crystal; space group; case; theory; result
C₆H₄B₂N₂SeCl₆; C2/c; Se on the Cl site; r2SCAN+rVV10, against HSE06's band edges; "donor CTL below the CB minimum 1.71 eV; EA − EV 1.98 eV; depth of the defect's deepest level from the nearer band edge 0.90 eV"
Hg₃BeTe₄; P-43m; interstitial S atom; r2SCAN+rVV10; "binding energy of a single interstitial S atom -0.48 eV; ΔV_rel(S_i) 18.5 Å^3; difference in total cell magnetic moment (with minus without one interstitial S atom) 0.00 Bohr magnetons"